DFT results

At the ωB97X-D3(BJ) level, gaseous GaCl3(thf)⁻ (doublet, in loosely held pieces, anion of: trichloro(tetrahydrofuran)gallium) shows a minimum interatomic separation between Ga and Cl of 2.250 Å and a distance between the gallium and oxygen atoms of 5.519 Å. According to PBE0-D3(BJ), gaseous GaCl2(OtBu) has a smallest Ga-Cl interatomic distance, central atom to ligand of 2.107 Å, a r_max(Ga–Cl), central atom to ligand of 2.120 Å, a Ga-O bond length (central atom to ligand) of 1.748 Å, a partial charge on the central Ga from IAO population analysis of 0.96 e and a Bader charge of the central Ga atom of 1.71 e. At the ωB97X-D3(BJ) level, gaseous GaCl2Br⁺ (doublet, cation of: bromodichlorogallium) shows a minimum Ga–Cl distance between central atom and ligand of 2.041 Å, a max. central atom-ligand distance d(Ga-Cl) of 2.123 Å, a distance between the gallium and bromine atoms of 2.348 Å, a min ∠Br-Ga-Cl of 81 °, a largest angle subtended at Ga by Br and Cl of 134 ° and a Cl–Ga–Cl angle of 145 °. At the ωB97X-D3(BJ) level, gaseous GaCl2(dmae)⁺ (doublet, cation of: dichloro(2-dimethylaminoethoxo)gallium) shows a minimum Ga–Cl distance between central atom and ligand of 2.093 Å, a max. central atom-ligand distance d(Ga-Cl) of 2.106 Å, a distance between the gallium and oxygen atoms of 2.053 Å, a distance between the gallium and nitrogen atoms of 2.021 Å, a Cl–Ga–Cl angle of 131 ° and a min ∠Cl-Ga-N of 108 °. According to ωB97X-D3(BJ), gaseous GaCl2(OSiMe3)⁻ (doublet, anion of: dichloro(trimethylsiloxo)gallium) has a minimum Ga–Cl distance between central atom and ligand of 2.264 Å, a max. central atom-ligand distance d(Ga-Cl) of 2.274 Å, a distance between the gallium and oxygen atoms of 1.842 Å, a Cl–Ga–Cl angle of 107 °, a min ∠Cl-Ga-O of 106 ° and a largest angle subtended at Ga by Cl and O of 107 °. According to ωB97X-D3(BJ), gaseous GaCl3(PH3)⁻ (doublet, in loosely held pieces, anion of: trichloro(phosphine)gallium) has a minimum interatomic separation between Ga and Cl of 2.250 Å and a distance between the gallium and phosphorus atoms of 4.324 Å. At the ωB97X-D3(BJ) level, gaseous GaCl3(NCMe)⁻ (doublet, in loosely held pieces, anion of: (acetonitrile)trichlorogallium) shows a minimum interatomic separation between Ga and Cl of 2.252 Å and a distance between the gallium and nitrogen atoms of 6.517 Å. According to ωB97X-D3(BJ), gaseous GaCl3(NHMe2)⁻ (doublet, anion of: trichloro(dimethylamine)gallium) has a minimum Ga–Cl distance between central atom and ligand of 2.294 Å, a max. central atom-ligand distance d(Ga-Cl) of 2.471 Å, a distance between the gallium and nitrogen atoms of 2.168 Å, a smallest Cl–Ga–Cl valence angle of 104 °, a maximum bond angle θ(Cl-Ga-Cl) of 147 ° and a min ∠Cl-Ga-N of 81 °.